According to r2SCAN meta-GGA, the (001) surface of La2GaTe [Cmcm] (4.4 Å film) has a workfunction of 2.48 eV.
According to rev-vdW-DF2, the (112̄0) surface plane of Ba₂NiP [R3m, no. 160] (8.2 Å film) has a workfunction of 2.56 eV.
According to r2SCAN meta-GGA, the (010) surface of SrAu2Sn2 [P21/m] (9.2 Å film) (remark: doubtful: the cells may differ in a second way, such as a distortion that only some of them made, so their differences needn't come from the stated change) has a workfunction of 3.92 eV.
According to DFT (PBEsol), the (101̄0) surface plane of Mg₃Y₃Cu₂Ga [P6̄2m, no. 189] (12.9 Å film) has a workfunction of 3.22 eV.
According to SG4, the (112̄0) surface plane of CaAu₂Al [R3̄m, no. 166] (6.7 Å film) has a workfunction of 3.02 eV.
At the TM level, the (001) surface plane of PtCu [I4₁/amd, no. 141] (9.5 Å film) shows a workfunction of 5.39 eV.
According to DFT (PBEsol), the (100) surface plane of V₇Mo₂ [C2/m, no. 12] (17.9 Å film) has a workfunction of 3.93 eV.
At the HSE06 hybrid DFT level, the (100) surface plane of RuSn₂ [I4/mcm, no. 140] (6.4 Å film) shows a workfunction of 3.92 eV.
According to r2SCAN+rVV10, the (100) surface plane of MnPtCu₂ [I4/mmm, no. 139] (7.4 Å film) has a workfunction of 4.44 eV.
At the r2SCAN+rVV10 level, the (100) surface plane of CaNiCN [P4/nmm, no. 129] (5.1 Å film) shows a workfunction of 3.11 eV.
At the r2SCAN+D3(BJ) level, a nanosheet of Hf₂Ti₂Se₇Te [Pm, no. 6] (1 layer) shows a workfunction of 5.30 eV.
According to r2SCAN+rVV10, the (100) surface plane of CaCoSi [P4/nmm, no. 129] (9.7 Å film) has a workfunction of 3.38 eV.
At the DFT (PBEsol) level, the (111) surface plane of L12 Ni₃Ge (6.1 Å film) shows a workfunction of 4.93 eV.
At the TASK level, the (110) surface plane of AuGeP₂ [I4̄2d, no. 122] (5.9 Å film) shows a workfunction of 5.11 eV.
According to r2SCAN+SOC, the (11-20) surface of TaNb3C2N2 [P-6m2] (4.5 Å film) has a workfunction of 4.04 eV.
According to HSE06 hybrid DFT, the (110) surface plane of HfFeB₄ [Cmmm, no. 65] (11.1 Å film) has a workfunction of 5.47 eV.
At the r2SCAN meta-GGA level, the (112̄0) surface plane of RuIr₃ [R3̄m, no. 166] (4.0 Å film) shows a workfunction of 4.76 eV.
According to HSE06 hybrid DFT, the (112̄0) surface plane of Sc₂InS [R3m, no. 160] (3.5 Å film) has a workfunction of 3.30 eV.
At the r2SCAN meta-GGA level, the (101̄0) surface plane of diiron silicide (Fe₂Si) [P6̄2m, no. 189] (16.7 Å film) shows a workfunction of 4.66 eV.
According to BEEF-vdW, the (100) surface plane of Ti₂VGe₂ [P4/mbm, no. 127] (9.8 Å film) (remark: doubtful) has a workfunction of 4.19 eV.
According to HSE06 hybrid DFT, a film with its surfaces parallel to the (100) planes of Au₃Ag₈ (about 9 Å thick ({510} on the underlying cubic axes), with Cu for the outermost Ag) has a workfunction of 4.26 eV.
According to r2SCAN meta-GGA, the (101̄0) surface plane of Ti₂FeAl₃ [P6₃/mmc, no. 194] (8.7 Å film) (remark: doubtful) has a workfunction of 3.99 eV.
At the r2SCAN meta-GGA level, the (100) surface plane of Ca₂Pd₂Bi [C2/c, no. 15] (19.4 Å film) shows a workfunction of 2.85 eV.
At the DFT-LDA level, a sheet of TiCr3Te8 [R-3m] (2 layers) shows a workfunction of 5.32 eV.
According to v2-sregTM, a film with its surfaces parallel to the (110) planes of MgScRhPd (about 11 Å thick, with Ag for the outermost Mg) has a workfunction of 4.19 eV.
At the r2SCAN+SOC level, the (101̄0) surface plane of Mg₃Ir₂RhIn₃ [P6̄2m, no. 189] (19.9 Å film) shows a workfunction of 4.12 eV.
According to r2SCAN meta-GGA, the (11-20) surface of PdNi2InSb [P3m1] (6.3 Å film) has a workfunction of 4.56 eV.
At the DFT-LDA level, the (110) surface plane of Co₄AgAl₅ [P4/mmm, no. 123] (8.0 Å film) shows a workfunction of 4.94 eV.
At the DFT-LDA level, the (100) surface plane of Ti₄Mo₃ [C2/m, no. 12] (9.5 Å film) shows a workfunction of 3.80 eV.
At the HSEsol level, a film with its surfaces parallel to the (001) planes of Sr₅Sn₂ (about 8 Å thick, with In for the outermost Sn) (remark: doubtful: this k-mesh is coarse for a metal) shows a workfunction of 2.95 eV.
At the DFT (PBEsol) level, the (101̄0) surface plane of Sc₂Rh₄ZnSn [R3̄m, no. 166] (6.4 Å film) shows a workfunction of 4.01 eV.
According to DFT (PBEsol), the (101̄0) surface plane of IrAl₂ [P6̄2m, no. 189] (6.1 Å film) has a workfunction of 4.67 eV.